The reaction [C6H6N]H* + Ru(EtCp)2 → [C6H6N]Ru(EtCp)* + EtCpH (Ru(EtCp)2 = bis(ethylcyclopentadienyl)ruthenium) at a full inhibitor layer of aniline (bound by aniline → aniline*; 3.3 per nm²) on a-HfO2 with 6.7 F/nm² (1.19 nm² cell) was studied in HSE06-D3(BJ)//r2SCAN+rVV10 (remark: not checked against measurements; a higher saddle may lie on the way; a spectator ligand has slipped on or left its metal; one patch of a glass that a learned potential made; the slab has a lower form), where its ETS − E(separated reactants) equals 3.90 eV and its surface reaction barrier starting from the adsorbed state equals 4.80 eV.